Calculated properties

| Formula | Case | Method | Remark | Result |
|---|---|---|---|---|
| C2H4 adsorbed on bare InP(110) | coverage 0.68 per nm², intact | r2SCAN+rVV10 | this method missed its lab check | adsorption energy (negative if bound) -0.60 eV |
| one Mo atom on free-standing monolayer h-BN with a single B vacancy whose 3 rim atoms are replaced by O | - | r2SCAN+rVV10 | this method missed its lab check | −ΔE_ads at the most stable site, relative to the free atom 0.33 eV; E_TS − E_free atom for penetration through the sheet 2.93 eV; energy relative to bulk Mo at its deepest site 5.66 eV; energy change on moving one Mo atom from the bulk to the transition state for crossing the sheet 8.92 eV; ΔE_min (ref. adatom on pristine sheet) -0.08 eV; energy change from an adatom on the pristine sheet to the transition state for crossing the sheet 3.18 eV |
| Si(OEt)4 adsorbed on bare α-quartz SiO2(0001), closed by siloxane bridges | non-dissociative adsorption, θ = 0.70 nm⁻² | r2SCAN+rVV10 | - | d_min(O_ads···Si_surf), nonbonded 3.09 Å |
| reactant complex of the gas-phase reaction HfCp2Cl2 + HOSiH2OSiH2OH → Hf(OSiH2OSiH2OH)CpCl2 + CpH | singlet; path: direct proton transfer from the second OH; second reactant: a molecular model of a pair of neighbouring silanols; surface modeled: silica | PW6B95-D3(BJ)//ωB97X-D3(BJ) | not checked against measurements | H − H(separated reactants) at 298 K -47.4 kJ mol⁻¹ |